DFT results

RPA@r2SCAN gives Sr2Ag4TeS3 (Amm2) (remark: doubtful: the cell and its end members may not have kept one structure) an E_mix (ref. SrAg₂Te₂ and SrAg₂S₂, both I4/mmm) of 28.46 meV/atom.
GGA-PBEsol predicts that an In atom occupying an Au lattice site (InAu) in Au₂Pd₉Cr (P4/mmm) (1 of 4 replaced) (remark: not the ground state; doubtful) has a substitution energy E_sub of -1.57 eV.
rVV10 gives a two-dimensional structure of V₂PdTe₆ (C2/m) (layer count 1) a D(E) averaged from about 0.2 eV below to about 0.2 eV above EF of 0.633 states/eV per atom, a DOS spin polarization near EF of 42.27 % and a maximum local spin moment of 1.351 Bohr magnetons.
GGA-PBEsol predicts that the Fe₂Ti₄As₃(010) surface (Amm2) (d_slab = 22.1 Å) has a D(E) averaged from about 0.2 eV below to about 0.2 eV above EF of 0.827 states/eV per atom, a DOS spin polarization near EF of -20.39 % and a maximum local spin moment of 2.342 Bohr magnetons.